Q: What does optB88-vdW give for SrInAlGe$_{2}$ (space group P3m1) (remark: doubtful: it includes the strain energy of another functional's geometry)?
A: The heat of formation is -0.35 eV atom⁻¹.

Experiment gives BaWO4 (I41/a) a formation enthalpy of -402 kcal/mol (298 K).
Q: What does HSE06 give for BaWO$_{4}$ (space group P2$_{1}$/m)?
A: The heat of formation is -2.60 eV atom⁻¹.

Task: estimate the PBEsol+D3(BJ) result for Ga$_{2}$Te$_{5}$ (space group I4/m).
Answer: heat of formation -0.19 eV atom⁻¹

Task: estimate the HSE06 result for PtPdAgB (space group R3m) (remark: doubtful: it includes the strain energy of another functional's geometry).
Answer: heat of formation -0.24 eV atom⁻¹

Q: What does PBEsol give for Sc$_{4}$HfAl$_{2}$ (space group R$\bar{3}$m)?
A: The heat of formation is -0.22 eV atom⁻¹.

Task: estimate the r2SCAN result for Au$_{3}$In$_{2}$Bi$_{2}$ (space group C2/m).
Answer: heat of formation -0.06 eV atom⁻¹

Task: estimate the MACE-MPA-0 (machine-learned potential) result for NaPbIrH$_{6}$ (space group F$\bar{4}$3m).
Answer: heat of formation -0.22 eV atom⁻¹

Q: What does LDA give for NaMg2AlSeS3 (space group Cm)?
A: The heat of formation is -1.32 eV atom⁻¹.

Q: What does MS-PBEl give for AgCu$_{2}$PS$_{4}$ (space group Pmn2$_{1}$) (remark: doubtful: it includes the strain energy of another functional's geometry)?
A: The heat of formation is -0.16 eV atom⁻¹.

Q: What does MACE-MPA-0 (machine-learned potential) give for FeCo$_{7}$Ni$_{2}$ (space group P3m1)?
A: The heat of formation is 0.02 eV atom⁻¹.

Q: What does rev-vdW-DF2 give for PbCdSe$_{2}$ (space group P6$_{3}$mc) (remark: doubtful: it includes the strain energy of another functional's geometry)?
A: The heat of formation is -0.47 eV atom⁻¹.

Q: What does SevenNet-0 (machine-learned potential) give for La$_{2}$Si$_{2}$O$_{7}$ (space group P4$_{3}$2$_{1}$2)?
A: The heat of formation is -3.22 eV atom⁻¹.

Q: What does r2SCAN give for GeSc$_{2}$Te$_{4}$ (space group I$\bar{4}$m2)?
A: The heat of formation is -0.94 eV atom⁻¹.

Task: estimate the PET-MAD-S 1.6 (machine-learned potential) result for BaSr$_{2}$Ca$_{3}$ (space group P4/mmm) (remark: doubtful: it relaxed to a cell whose proportions differ from the given one's by over 8%).
Answer: heat of formation 0.02 eV atom⁻¹

Task: estimate the PBEsol result for Ba3SrPd2Au (space group R3m).
Answer: heat of formation -0.45 eV atom⁻¹

Task: estimate the OFR2 result for MgRh$_{2}$In (space group Fm$\bar{3}$m) (remark: doubtful: it includes the strain energy of another functional's geometry).
Answer: heat of formation -0.53 eV atom⁻¹

Task: estimate the PBEsol result for UFeGa (space group P$\bar{6}$2m).
Answer: heat of formation -0.20 eV atom⁻¹

Q: What does r2SCAN give for Mg$_{2}$Pd$_{3}$Sn$_{2}$ (space group R3m)?
A: The heat of formation is -0.64 eV atom⁻¹.

Task: estimate the r²SCAN+rVV10 result for TiCo$_{2}$Al$_{2}$ (space group I4mm) (remark: doubtful: it includes the strain energy of another functional's geometry).
Answer: heat of formation -0.44 eV atom⁻¹

Q: What does r²SCAN+D3(BJ)-ATM give for GaAlNP (space group Pmc21)?
A: The heat of formation is -0.71 eV atom⁻¹.

Q: What does HSE06 give for Y$_{4}$P$_{3}$Bi (space group Pm$\bar{3}$m) (remark: doubtful: it includes the strain energy of another functional's geometry)?
A: The heat of formation is -1.55 eV atom⁻¹.

Q: What does SevenNet-l3i5+D3(BJ) (machine-learned potential) give for Cu$_{2}$CdSiTe$_{4}$ (space group Pmn2$_{1}$)?
A: The heat of formation is -0.11 eV atom⁻¹.

Q: What does r2SCAN give for Pt2NiCu5 (space group P-4m2)?
A: The heat of formation is -0.12 eV atom⁻¹.

Q: What does PBEsol give for Ca2RhPd3Ge4 (space group P-4m2)?
A: The heat of formation is -0.74 eV atom⁻¹.